Computed values

[GGA-PBE] In3As2Sb(100) surface (Imm2), 4.5 Å film: VBM depth below vacuum = 4.99 eV
[PBE+D3(BJ)] Bi2Sb4Te9 (P-3m1): formation energy from the elements = -0.16 eV atom⁻¹
[revPBE] NaAu2 (I41/amd), neutral Au-on-Na antisite, under -0.5% of biaxial strain in the (001) plane, 24-atom cell: density of electronic states g(E) within roughly 0.4 eV on either side of the Fermi level = 0.264 states/eV per atom
[PET-OMat-S (machine-learned potential)] BiS2 (C2/m): formation energy from the elements = -0.26 eV atom⁻¹
[PET-OMAD-S (machine-learned potential)] orthorhombic Sr2Si (Pnma), (010) surface, 10.3 Å film: E_surf = 0.57 J/m²
[r²SCAN] Ti2TaNbRu4 (P4/mmm), neutral B in an interstitial position (B(i)), 32-atom cell: density of electronic states g(E) within roughly 0.4 eV on either side of the Fermi level = 0.575 states/eV per atom
[PET-OMat-S (machine-learned potential)] C15 HfW2 (Fd-3m), neutral vacancy on the W sublattice (V(W)), 24-atom cell, W-rich: E_form = 3.42 eV
[PW91] CoCuAs4(110) surface (P-1), 11.6 Å film: vacuum work function = 4.83 eV